{"compound": "Nb3Mo2Al", "space_group": "P4/mmm", "method": "r2SCAN", "electronic density of states near the Fermi level (within about 0.2 eV) [states/eV per atom]": 0.545, "GH [GPa]": 76.39, "polycrystalline Young's modulus (Hill) [GPa]": 202.3, "second-order elastic constant C11 [GPa]": 331.4, "second-order elastic constant C12 [GPa]": 125.2, "second-order elastic constant C13 [GPa]": 132.2}
{"compound": "Cu2InGa4", "space_group": "C2/m", "method": "SOGGA", "electronic density of states near the Fermi level (within about 0.2 eV) [states/eV per atom]": 0.354}
{"compound": "AlGeSb", "space_group": "P-3m1", "system": "on the lattice of GaGeSb", "method": "vdW-DF2", "electronic density of states near the Fermi level (within about 0.2 eV) [states/eV per atom]": 0.123}
{"compound": "VCu3", "space_group": "P63/mmc", "method": "HISS", "electronic density of states near the Fermi level (within about 0.2 eV) [states/eV per atom]": 0.349, "maximum local spin moment [Bohr magnetons]": 2.872}
{"compound": "B2 nickel monoaluminide", "method": "r2SCAN", "electronic density of states near the Fermi level (within about 0.2 eV) [states/eV per atom]": 0.408, "mean Fermi velocity ⟨vF⟩ [10⁵ m/s]": 7.416}
{"compound": "ZnSbAs", "space_group": "P3m1", "method": "M06-SX", "electronic density of states near the Fermi level (within about 0.2 eV) [states/eV per atom]": 0.290, "mean Fermi velocity ⟨vF⟩ [10⁵ m/s]": 10.34}
{"compound": "Ni2GeSi", "space_group": "Pmc21", "system": "+1.6% uniaxial strain along [100]", "method": "WC", "remark": "doubtful: the k-mesh, or the interpolation on it, may be too coarse", "electronic density of states near the Fermi level (within about 0.2 eV) [states/eV per atom]": 0.282}
{"compound": "rutile vanadium dioxide", "method": "PBEsol+U", "electronic density of states near the Fermi level (within about 0.2 eV) [states/eV per atom]": 0.544, "DOS spin polarization near EF [%]": 100, "maximum local spin moment [Bohr magnetons]": 1.174}
{"compound": "PtAgCuAl", "space_group": "Pmmm", "system": "+0.75% shear strain between [010] and [100]", "method": "MGGAC", "electronic density of states near the Fermi level (within about 0.2 eV) [states/eV per atom]": 0.350, "mean Fermi velocity ⟨vF⟩ [10⁵ m/s]": 7.582}
{"compound": "Pb2CuO2Cl2", "space_group": "I4/mmm", "method": "rev-vdW-DF2", "electronic density of states near the Fermi level (within about 0.2 eV) [states/eV per atom]": 0.151}
{"compound": "Ta2Ge", "space_group": "I4/mcm", "method": "r2SCAN", "electronic density of states near the Fermi level (within about 0.2 eV) [states/eV per atom]": 0.559}
{"compound": "FeCo3Zn4", "space_group": "P4/mmm", "system": "on the lattice of FeCo3Al4", "method": "r2SCAN", "electronic density of states near the Fermi level (within about 0.2 eV) [states/eV per atom]": 0.958, "DOS spin polarization near EF [%]": -58.71, "maximum local spin moment [Bohr magnetons]": 2.702}
{"compound": "AgF2 (silver(II) fluoride)", "space_group": "Cmce", "system": "+1.5% biaxial strain in the (010) plane", "method": "r2SCAN+D3(BJ)", "electronic density of states near the Fermi level (within about 0.2 eV) [states/eV per atom]": 0.519, "strain-induced change in total energy [meV/atom]": 2.617, "average in-plane stress (σxx + σyy)/2 (tensile > 0) [GPa]": 2.159}
{"compound": "IrGe", "space_group": "P63/mmc", "method": "HSE06", "electronic density of states near the Fermi level (within about 0.2 eV) [states/eV per atom]": 0.290, "mean Fermi velocity ⟨vF⟩ [10⁵ m/s]": 9.850, "GH [GPa]": 76.51, "polycrystalline Young's modulus (Hill) [GPa]": 205.0, "structural energy difference relative to the Pnma form [meV/atom]": 81.40, "Poisson's ratio (Voigt–Reuss–Hill average)": 0.340}
{"compound": "Fe3CoPt2", "space_group": "P2/m", "system": "-1.2% biaxial strain in the (010) plane", "method": "TM", "electronic density of states near the Fermi level (within about 0.2 eV) [states/eV per atom]": 0.502, "DOS spin polarization near EF [%]": -38.36, "maximum local spin moment [Bohr magnetons]": 2.871}
{"compound": "Cr2Co3Sn2", "space_group": "R3m", "system": "+2% biaxial strain in the (0001) plane, other dimensions held", "method": "PBEsol", "electronic density of states near the Fermi level (within about 0.2 eV) [states/eV per atom]": 1.115, "DOS spin polarization near EF [%]": 86.63, "maximum local spin moment [Bohr magnetons]": 2.572, "strain-induced change in total energy [meV/atom]": 13.09, "average in-plane stress (σxx + σyy)/2 (tensile > 0) [GPa]": 7.189}
{"compound": "MoCr2C", "space_group": "Cmcm", "method": "PBEsol", "electronic density of states near the Fermi level (within about 0.2 eV) [states/eV per atom]": 0.720}
{"compound": "Zr2TiBi", "space_group": "Cmcm", "system": "-0.75% uniaxial strain along [001]", "method": "WC", "electronic density of states near the Fermi level (within about 0.2 eV) [states/eV per atom]": 1.088}
{"compound": "CoGe2 (cobalt digermanide)", "space_group": "I4/mcm", "method": "LDA", "electronic density of states near the Fermi level (within about 0.2 eV) [states/eV per atom]": 0.432}
{"compound": "HfTaS2Se2", "space_group": "C2/m", "method": "r2SCAN+D3(BJ)", "electronic density of states near the Fermi level (within about 0.2 eV) [states/eV per atom]": 0.353}
{"compound": "Sc2AgZn", "space_group": "Cmcm", "method": "r2SCAN", "electronic density of states near the Fermi level (within about 0.2 eV) [states/eV per atom]": 0.686}
{"compound": "VPtGa", "space_group": "P63/mmc", "method": "rMS-RPBEl", "remark": "not the ground state; doubtful", "electronic density of states near the Fermi level (within about 0.2 eV) [states/eV per atom]": 1.080}
{"compound": "LuCo2In", "space_group": "Pmma", "method": "PBEsol", "electronic density of states near the Fermi level (within about 0.2 eV) [states/eV per atom]": 1.292, "DOS spin polarization near EF [%]": -55.67, "maximum local spin moment [Bohr magnetons]": 1.325}
{"compound": "TiTaRu2Al4", "space_group": "P4mm", "method": "AM05", "electronic density of states near the Fermi level (within about 0.2 eV) [states/eV per atom]": 0.683}
{"compound": "BaEu4Y4", "space_group": "I4/mmm", "method": "PBEsol", "electronic density of states near the Fermi level (within about 0.2 eV) [states/eV per atom]": 1.647, "DOS spin polarization near EF [%]": 14.51, "GH [GPa]": 14.34, "polycrystalline Young's modulus (Hill) [GPa]": 36.03, "second-order elastic constant C11 [GPa]": 49.11, "second-order elastic constant C12 [GPa]": 3.46}
{"compound": "MnAl (manganese aluminum)", "space_group": "Pm-3m", "system": "+2.4% biaxial strain in the (001) plane", "method": "PBEsol", "electronic density of states near the Fermi level (within about 0.2 eV) [states/eV per atom]": 0.936, "mean Fermi velocity ⟨vF⟩ [10⁵ m/s]": 2.800, "DOS spin polarization near EF [%]": -78.59, "maximum local spin moment [Bohr magnetons]": 1.842, "strain-induced change in total energy [meV/atom]": 1.240, "average in-plane stress (σxx + σyy)/2 (tensile > 0) [GPa]": 2.281, "experiment": "unstrained MnAl (τ, P4/mmm): ordered moment = 1.94 μB (for Mn)"}
{"compound": "Ge2Si2C", "space_group": "Imm2", "system": "-2.4% biaxial strain in the (100) plane", "method": "GFN1-xTB (tight binding)", "electronic density of states near the Fermi level (within about 0.2 eV) [states/eV per atom]": 0.096, "strain-induced change in total energy [meV/atom]": 11.50, "average in-plane stress (σxx + σyy)/2 (tensile > 0) [GPa]": -4.218}
{"compound": "Fe3SnGe", "space_group": "R-3m", "system": "spins parallel", "method": "HSE06", "electronic density of states near the Fermi level (within about 0.2 eV) [states/eV per atom]": 0.255, "DOS spin polarization near EF [%]": 3.18, "maximum local spin moment [Bohr magnetons]": 2.845}
{"compound": "CoInAl4", "space_group": "Pm", "method": "r2SCAN", "electronic density of states near the Fermi level (within about 0.2 eV) [states/eV per atom]": 0.353}
{"compound": "HfVS2Se2", "space_group": "P-3m1", "method": "r2SCAN+rVV10", "electronic density of states near the Fermi level (within about 0.2 eV) [states/eV per atom]": 0.276, "DOS spin polarization near EF [%]": 84.24, "GH [GPa]": 16.75, "polycrystalline Young's modulus (Hill) [GPa]": 43.58, "second-order elastic constant C11 [GPa]": 93.44, "second-order elastic constant C12 [GPa]": 63.22}
{"compound": "Zr2MoAu", "space_group": "P4/mmm", "method": "vdW-DF3-opt2", "electronic density of states near the Fermi level (within about 0.2 eV) [states/eV per atom]": 0.754, "mean Fermi velocity ⟨vF⟩ [10⁵ m/s]": 4.062}
{"compound": "BaTaO2", "space_group": "C2/m", "method": "OFR2", "electronic density of states near the Fermi level (within about 0.2 eV) [states/eV per atom]": 0.704, "mean Fermi velocity ⟨vF⟩ [10⁵ m/s]": 3.335}